Simulation summary

Task: estimate the DFT-r2SCAN result for TaVSn₂ (I4mm, No. 107) (at 2 GPa) (remark: without LO-TO splitting).
Answer: highest-frequency Γ mode without LO–TO splitting 228 cm⁻¹

Q: What does DFT-PBEsol give for Zn₃PI₃ (Pm, No. 6) (remark: without LO-TO splitting)?
A: The highest-frequency Γ mode without LO–TO splitting is 383 cm⁻¹.